First-principles data

triclinic NbMoO5(OH) (space group No. 1); r²SCANh; heat of formation: -2.18 eV/atom
InSb2O6 (space group P-31m); DFT (PBEsol); heat of formation: -1.39 eV/atom